First-principles data

When the reaction [C2H3O2]* + WCl5 → Cl* + [C2H3O2]WCl4* at a full inhibitor layer of acetic acid (bound by AcOH → C2H3O2* + ½ H2; 7.4 per nm²), less one molecule per cell, on clean W(110) (1.48 nm² cell) is calculated with rev-vdW-DF2//r2SCAN+rVV10 (remark: not checked against measurements; a structure isn't fully relaxed; from a constrained structure, not a true saddle; the adsorbed precursor is ionized, so this holds only at about one per cell; the true top may be higher), the activation barrier (from the adsorbed state) is 2.30 eV.
We ran r²SCAN on a Zn atom (bonded to 4 O at 1.90 to 2.09 Å) in amorphous InGaZnO4 of low density (4.75 g/cm³) (defect-free, quenched sample 2) (remark: such values missed their lab check; a learned potential made the glass) and found that its quadrupole coupling C_Q of ⁶⁷Zn is 22.6 MHz and its field-gradient asymmetry η is 0.78.
We ran LDA + Kubo-Greenwood on PBEsol geometries on site-exchange disorder in AlMo3 [Pm-3n, cubic] (long-range order parameter 0.00, where 1 is ordered and 0 random, atoms at rest, averaged over directions) (remark: not checked against measurements) and found that its residual resistivity is 104 μΩ cm.
When germanium [Fd-3m, cubic] (in hydrostatic tension) is calculated with r²SCAN, the distance between the Ge-Ge neighbours that the load stretches most (at 0% mean linear strain) is 2.460 Å, the distance between the Ge-Ge neighbours that the load stretches most (at 0.8% mean linear strain) is 2.480 Å, the distance between the Ge-Ge neighbours that the load stretches most (at 2% mean linear strain) is 2.509 Å, the distance between the Ge-Ge neighbours that the load stretches most (at 4% mean linear strain) is 2.558 Å, the distance between the Ge-Ge neighbours that the load stretches most (at 6% mean linear strain) is 2.608 Å and the distance between the Ge-Ge neighbours that the load stretches most (at 8% mean linear strain) is 2.657 Å.
When gaseous SeF2 (name: selenium difluoride) is calculated with ωB97M-V//ωB97X-D3(BJ), the change in the cation's energy on relaxing from the neutral's geometry is -0.18 eV and the change in the anion's energy on relaxing from the neutral's geometry is -1.77 eV.
When an isolated system of one neutral bromine atom and one neutral rubidium atom (lowest electronic state found, spin-unrestricted) is calculated with scalar-relativistic r2SCAN, the net number of unpaired spins (2.4 Å apart) is 0.00.
When the reaction AlF3* → AlF2* + F* on Al/Ni-terminated NiAl(110) is calculated with harmonic transition-state theory on RPBE//rev-vdW-DF2 (remark: no saddle was found on the path), the log10 of the forward rate constant in s⁻¹ (200 °C) is 7.2, the log10 of the forward rate constant in s⁻¹ (300 °C) is 8.5, the log10 of the forward rate constant in s⁻¹ (400 °C) is 9.4, the log10 of the backward rate constant in s⁻¹ (300 °C, per site at unit coverages) is 12.8 and the log10 of the reaction probability per collision from the gas (300 °C) is 0.0.
When Al at the Σ9 (221)[1-10] symmetric tilt grain boundary in fcc Ir (substituting for Ir, 1.13 solute atoms per nm²) is calculated with PBEsol + Landauer transport (remark: the same calculation in r2SCAN missed its lab check on pure metals' clean boundaries; may not be converged), the specific resistance added to the clean boundary's is 0.081 fΩ m², the specific resistance is 0.691 fΩ m², the mean electron reflection probability is 57.7 % and the Landauer conductance per area is 0.8351 ×10¹⁵ S/m².